Sc4As2TeSe [P2/m, No. 10] by r2SCAN → number of 3d electrons per scandium atom in filled states 1.9, occupied Sc 3d band center relative to the Fermi level -3.07 eV, number of 4s electrons per arsenic atom in filled states 1.6, occupied As 4s band center relative to the Fermi level -11.61 eV, number of 4p electrons per arsenic atom in filled states 4.1, occupied As 4p band center relative to the Fermi level -3.50 eV
RhV3O9 [C2/c, No. 15] by r2SCAN → number of 4d electrons per rhodium atom in filled states 7.0, occupied Rh 4d band center relative to the valence band maximum -2.63 eV, number of 3d electrons per vanadium atom in filled states 2.9, occupied V 3d band center relative to the valence band maximum -4.61 eV, number of 2p electrons per oxygen atom in filled states 4.7, occupied O 2p band center relative to the valence band maximum -3.80 eV
Gd4PtCd [F-43m, No. 216] by r2SCAN → number of 5d electrons per gadolinium atom in filled states 2.2, occupied Gd 5d band center relative to the Fermi level -1.67 eV, number of 4f electrons per gadolinium atom in filled states 7.0, occupied Gd 4f band center relative to the Fermi level -5.65 eV, number of 5d electrons per platinum atom in filled states 8.9, occupied Pt 5d band center relative to the Fermi level -3.89 eV
CaPd7 [Fm-3m, No. 225] by r2SCAN → number of 4d electrons per palladium atom in filled states 9.4, occupied Pd 4d band center relative to the Fermi level -2.37 eV
K2AuH3 [C2/c, No. 15] by r2SCAN → number of 3p electrons per potassium atom in filled states 6.0, occupied K 3p band center relative to the valence band maximum -14.12 eV, number of 5d electrons per gold atom in filled states 9.7, occupied Au 5d band center relative to the valence band maximum -3.40 eV, number of 1s electrons per hydrogen atom in filled states 1.4, occupied H 1s band center relative to the valence band maximum -3.04 eV
BaZnSn [P-6m2, No. 187] by r2SCAN → number of 5p electrons per tin atom in filled states 4.2, occupied Sn 5p band center relative to the Fermi level -1.76 eV
Y2Rh4Ga3Ge [P-4m2, No. 115] by r2SCAN → number of 4p electrons per gallium atom in filled states 2.1, occupied Ga 4p band center relative to the Fermi level -3.10 eV, number of 4s electrons per germanium atom in filled states 1.3, occupied Ge 4s band center relative to the Fermi level -9.32 eV, number of 4p electrons per germanium atom in filled states 2.7, occupied Ge 4p band center relative to the Fermi level -3.66 eV
MnFeTi2O6 [P1, No. 1] by r2SCAN+U → number of 3d electrons per manganese atom in filled states 5.1, occupied Mn 3d band center relative to the valence band maximum -2.75 eV, number of 3d electrons per iron atom in filled states 6.1, occupied Fe 3d band center relative to the valence band maximum -3.42 eV, number of 3d electrons per titanium atom in filled states 1.9, occupied Ti 3d band center relative to the valence band maximum -4.56 eV
Ba2SrY2Cu2PtO10 [C2/m, No. 12] by r2SCAN+U → number of 5d electrons per platinum atom in filled states 7.7, occupied Pt 5d band center relative to the valence band maximum -3.78 eV, number of 2p electrons per oxygen atom in filled states 5.1, occupied O 2p band center relative to the valence band maximum -2.51 eV
C2H6ClCuN7 [P2_1/c, No. 14] by r2SCAN+rVV10 → number of 1s electrons per hydrogen atom in filled states 0.6, occupied H 1s band center relative to the valence band maximum -6.54 eV, number of 3p electrons per chlorine atom in filled states 5.2, occupied Cl 3p band center relative to the valence band maximum -3.55 eV
YScW2N6 [C2/c, No. 15] by r2SCAN → number of 2p electrons per nitrogen atom in filled states 4.1, occupied N 2p band center relative to the valence band maximum -2.44 eV
As (arsenic) [P-3m1, No. 164] by r2SCAN+rVV10 → number of 4s electrons per arsenic atom in filled states 1.8, occupied As 4s band center relative to the Fermi level -11.17 eV, number of 4p electrons per arsenic atom in filled states 3.2, occupied As 4p band center relative to the Fermi level -4.12 eV
RbNdP4O12 (rubidium neodymium tetraphosphate) [P2_1/c, No. 14] by r2SCAN → number of 2p electrons per oxygen atom in filled states 5.0, occupied O 2p band center relative to the valence band maximum -2.57 eV
K2WO2(P2O7) [C2/c, No. 15] by r2SCAN → number of 3p electrons per potassium atom in filled states 6.0, occupied K 3p band center relative to the valence band maximum -10.53 eV, number of 5d electrons per tungsten atom in filled states 3.1, occupied W 5d band center relative to the valence band maximum -3.65 eV, number of 3p electrons per phosphorus atom in filled states 1.1, occupied P 3p band center relative to the valence band maximum -5.00 eV
La3MgO [Pmmm] by r2SCAN+rVV10 → number of 5d electrons per lanthanum atom in filled states 2.2, occupied La 5d band center relative to the Fermi level -1.23 eV, number of 4f electrons per lanthanum atom in filled states 0.1, occupied La 4f band center relative to the Fermi level -1.73 eV, number of 2p electrons per oxygen atom in filled states 4.7, occupied O 2p band center relative to the Fermi level -5.24 eV
KBaMnBr5 [C2/c, No. 15] by r2SCAN+U+rVV10 → number of 4p electrons per bromine atom in filled states 5.7, occupied Br 4p band center relative to the valence band maximum -1.18 eV